Calculated properties

PBEsol gives BaCaMn₂Bi₄ in P4mm, No. 99 (-1% biaxial strain in the (100) plane) (remark: not the ground state; doubtful) a DOS near E_F (about ±0.2 eV) of 0.656 states/eV per atom.
PET-OMat-S (machine-learned potential) gives K₂Hg₃Si₂S₈ in C2, No. 5 a lowest Γ-point phonon frequency excluding acoustic modes (imaginary reported as negative) of 25.65 1/cm.
LDA predicts that IrRh₂Co₉ in P6̄2m, No. 189 has a degree of spin polarisation around E_F of -18.03 % and a max. atomic spin moment m_s of 1.688 Bohr magnetons.
PET-OMat-S (machine-learned potential) predicts that MnFeNi₆ in P4/mmm, No. 123 has a lowest Γ-point phonon frequency excluding acoustic modes (imaginary reported as negative) of 88.80 1/cm.
r2SCAN predicts that GaAlAsSb in P3m1, No. 156 has a cell volume per atom of 25.9 Å³ per atom.
r2SCAN predicts that layered perovskite KLaTiO₄ (+1.6% biaxial strain in the (001) plane, other dimensions held) has an electron effective mass of 0.89 m₀.
r2SCAN gives Li₂CrSiO₅ in Pmn2₁, No. 31 a magnetic moment per atom of 0.22 μB/atom.
HSE06@PBE gives an isolated sheet of BiSbI₆ an EA of 3.61 eV.
SevenNet-0 (machine-learned potential) predicts that K₂SbNbO₆ in P4/mmm, No. 123 (remark: without LO-TO splitting) has a highest-frequency Γ mode without LO–TO splitting of 759 1/cm.
r2SCAN gives SnZrTi₂O₈ in P4̄m2, No. 115 (remark: doubtful: it includes the strain energy of another functional's geometry) a ΔH_f of -2.96 eV/atom.
vdW-DF-C09 predicts that MnNiP2S6 in C2 (+1.2% biaxial strain in the (001) plane) has a max. atomic spin moment m_s of 4.251 Bohr magnetons.
PBE predicts that MnCoFe3Ni3 in P-4m2 (on the lattice of MnCoPt3Ni3) has a DOS near E_F (about ±0.2 eV) of 1.154 states/eV per atom, a degree of spin polarisation around E_F of -66.69 % and a max. atomic spin moment m_s of 3.442 Bohr magnetons.